Task: estimate the SevenNet-l3i5+D3(BJ) (machine-learned potential) result for In2 La1 O6 Sc1 (space group R-3) (-0.8% uniaxial strain parallel to [11-20]).
Answer: volume 15.1 Å³ per atom

Task: estimate the evGW@r2SCAN result for ordered ZnS0.5Se0.5 (space group P-4m2).
Answer: calculated band gap 3.34 eV

Q: What does PBEsol give for O3 Sr2 Zn1 (space group Pnma)?
A: The static dielectric constant is 14.3.

Q: What does OFR2 give for Au1 Lu1 Te2 (space group R-3m)?
A: The volume is 34.4 Å³ per atom.

Task: estimate the r2SCAN result for Sc6Sn2C (space group Fm-3m) (on the lattice of Sc6Sn2O).
Answer: density of states within about 0.2 eV of the Fermi level 1.015 states/eV per atom

Task: estimate the PET-OMAD-S (machine-learned potential) result for Ga1 O1 Sc3 (space group Pm-3m).
Answer: volume 15.9 Å³ per atom

Q: What does PBEsol give for Li6 S2 Se1 (space group I4/mmm) (+1.5% (001) biaxial strain)?
A: The lowest optical phonon at the zone centre (negative if imaginary) is 116.0 cm⁻¹, the mean electronic relative permittivity is 4.103, the long-wavelength refractive index (mean over directions) is 2.026 and the birefringence (extraordinary less ordinary index) is -0.004.

Task: estimate the PBEsol+DMFT result for Al2 Mg1 O6 Ti1 (space group R3) (-1.2% uniaxial strain parallel to [0001]).
Answer: largest lasting moment of a d shell in the paramagnet 0.000 μB and largest instantaneous moment of a d shell 1.156 μB

Q: What does LDA give for Ag2 F1 H2 Rb1 (space group I4/mmm) (remark: doubtful: it includes the strain energy of another functional's geometry)?
A: The formation energy is -0.48 eV per atom.

Task: estimate the HSE06 result for rhombohedral Sb (space group R-3m) ((11-20) plane strained biaxially by +1%, remaining dimensions unchanged).
Answer: lowest optical phonon at the zone centre (negative if imaginary) 128.2 cm⁻¹

Q: What does B3LYP+SOC give for MgB2Se2S2 (space group Cm) (remark: doubtful: it includes the strain energy of another functional's geometry)?
A: The energy of mixing from MgB2S4 and MgB2Se4 in the I4/m structure is 7.111 meV/atom.

Q: What does MS2 give for BaSrAs2 (space group P-6m2)?
A: The calculated band gap is 0.37 eV.

Q: What does r2SCAN give for Au1 La1 Te2 (space group Pnnm)?
A: The calculated band gap is 1.71 eV.

Q: What does PET-MAD-S 1.6 (machine-learned potential) give for Mg1 Ti2 Zr1 (space group P4mm)?
A: The formation energy is 0.07 eV per atom.

Task: estimate the PBEsol result for As3 Sc4 Se1 (space group Cmmm) (remark: without LO-TO splitting).
Answer: highest zone-center phonon 271 cm⁻¹

Task: estimate the r2SCAN result for ordered Mg0.5Hg0.5O (space group Pmmn).
Answer: density 8.608 g/cm³ and lattice constant a 3.206 Å

Q: What does HSE06 give for rutile SnO2 (-0.75% (100) biaxial strain)?
A: The calculated band gap is 3.02 eV.
When unstrained SnO2 (tetragonal, P42/mnm) is measured, the band gap is 3.6 eV.

Q: What does HSEsol give for Co2 Mg1 Si2 Sr1 (space group P-3m1) (remark: doubtful)?
A: The volume is 17.9 Å³ per atom.

Task: estimate the rSCAN result for P1 W1 (space group P63/mmc) (starting prototype: NiAs) (remark: doubtful: it includes the strain energy of another functional's geometry).
Answer: formation energy -0.38 eV per atom

Q: What does r2SCAN give for Hf1 N2 O1 Zr1 (space group I4mm) (+1.5% uniaxial strain parallel to [110])?
A: The volume is 17.6 Å³ per atom.

Q: What does HSE06 give for ordered Ti3In0.5Ga0.5 (space group P-6m2)?
A: The lowest optical phonon at the zone centre (negative if imaginary) is 115.0 cm⁻¹.

Task: estimate the r2SCAN result for Hf2PdCu (space group P4/mmm).
Answer: resistivity times mean free path, ρλ (in the basal plane) 10.18 10⁻¹⁶ Ω m² and resistivity times mean free path, ρλ (along c) 9.401 10⁻¹⁶ Ω m²

Task: estimate the PET-OMat-S (machine-learned potential) result for K1 La1 Rb1 Te4 Y1 (space group P2/m) ((001) plane strained biaxially by +1.6%, remaining dimensions unchanged) (remark: without LO-TO splitting).
Answer: highest zone-center phonon 151 cm⁻¹

Task: estimate the PET-OMat-S (machine-learned potential) result for ordered Cd0.5Mg0.5S0.5Se0.5 (space group Cm).
Answer: formation energy -0.98 eV per atom